Computed values

With HSE06 hybrid DFT, we obtain for Zn on Si's site next to interstitial Ni in diamond cubic Si [Fd-3m] (charge -1, spin 1/2, about Cs symmetry) a total net spin on nickel atoms of 0.39 electrons, a total net spin on silicon atoms of 0.52 electrons and a total net spin on zinc atoms of 0.09 electrons.